First-principles data

We ran HSE06+D3(BJ) on a Cl_S center (site 1 of 5) in Sn₃PtS₅Se₃ (space group Pm) (1 out of 10) and found that its calculated largest Eg near the Fermi energy is 1.126 eV and its calculated gap between the highest occupied and lowest unoccupied levels is 0.000 eV.